When V2CuAl (#123) is calculated with PBEsol, the D(E) averaged from about 0.4 eV below to about 0.4 eV above E_F is 0.839 states/eV per atom.

We ran PBEsol on VPd9Sn2 (#123) and found that its D(E) averaged from about 0.4 eV below to about 0.4 eV above E_F is 0.554 states/eV per atom, its spin polarization P close to the Fermi level is 38.37 % and its maximum site-projected spin moment is 0.967 μ_B.

We ran PBEsol on a neutral Au vacancy defect (Vac_Au) (site 1 of 5) in PtAu15 (#187) (supercell of 32 atoms) and found that its D(E) averaged from about 0.4 eV below to about 0.4 eV above E_F is 0.317 states/eV per atom.

We ran PBEsol on XA-type Fe2CoSi and found that its D(E) averaged from about 0.4 eV below to about 0.4 eV above E_F is 0.596 states/eV per atom, its spin polarization P close to the Fermi level is 4.42 %, its maximum site-projected spin moment is 2.578 μ_B, its magnetocrystalline anisotropy energy (MAE, easy axis positive) is 0.000 meV atom⁻¹, its K_u is 0.000 MJ/m³ and its M_orb for the most magnetic atomic species is 0.030 μ_B.

When substitutional Pd on the Pt site (Pd_Pt) (next to 8 Fe, 1 Ni and 3 Pt) in Fe3Co2Pt4Ni (#25) (substitution level 1/16) is calculated with PBEsol, the D(E) averaged from about 0.4 eV below to about 0.4 eV above E_F is 0.958 states/eV per atom, the spin polarization P close to the Fermi level is -46.13 %, the total magnetization of the cell is 56.55 μ_B and the maximum site-projected spin moment is 2.900 μ_B.

We ran r2SCAN on a neutral N vacancy defect (Vac_N) (site 3 of 5) in Ga6N5As (#8) (supercell of 24 atoms) and found that its D(E) averaged from about 0.4 eV below to about 0.4 eV above E_F is 0.142 states/eV per atom.

When TiPdGe (#189) is calculated with HSE06, the D(E) averaged from about 0.4 eV below to about 0.4 eV above E_F is 0.345 states/eV per atom.

When Hf2Ti2Al3 (Cmmm) is calculated with HSE06, the D(E) averaged from about 0.4 eV below to about 0.4 eV above E_F is 0.407 states/eV per atom.

We ran rev-vdW-DF2 on La2Pd4As3Te (#115) and found that its D(E) averaged from about 0.4 eV below to about 0.4 eV above E_F is 0.455 states/eV per atom.

When a neutral In-on-Nb antisite (site 2 of 2) in Nb4NiInC2 (P-6m2) (32-atom cell) is calculated with r2SCAN, the D(E) averaged from about 0.4 eV below to about 0.4 eV above E_F is 0.489 states/eV per atom.

We ran LDA on substitutional Sn on the Sb site (Sn_Sb) (4-fold site) in Ru9Zn7Sb8 (#225) (substitution level 1/8) and found that its D(E) averaged from about 0.4 eV below to about 0.4 eV above E_F is 0.732 states/eV per atom.

We ran r2SCAN on YCu3O4 (#223) and found that its D(E) averaged from about 0.4 eV below to about 0.4 eV above E_F is 0.391 states/eV per atom.